Calculated properties

compound & symmetry & theory & binding energy of the lowest direct exciton [eV] & energy of the lowest bright exciton [eV] & refractive index at 589 nm with excitons \\
\hline
CaGa2TiO6 & R3 & G0W0+BSE & 0.972 & 4.856 & 2.133 \\